DFT results

Y2Pt5Cu5 (Pmmm) by r2SCAN => Fermi-level DOS including spin-orbit effects 0.40 per eV per atom, atomization energy per atom with SOC 5.06 eV per atom
W2AlB2 (P4/mbm) by r2SCAN => Fermi-level DOS including spin-orbit effects 0.38 per eV per atom, atomization energy per atom with SOC 6.56 eV per atom
Ba2LaReO6 (Fm-3m) by r2SCAN => Fermi-level DOS including spin-orbit effects 0.35 per eV per atom
FrTlAs (P-1) by r2SCAN+rVV10 => Fermi-level DOS including spin-orbit effects 0.018 per eV per atom